Computed values

Calculations on In3GaO6 (R-3) with a search for hops corrected in HSE06 (with a learned potential, which alone relaxed some or all structures) yield a HSE06-calculated migration energy Em of Cu_i along the easiest route of 0.773 eV.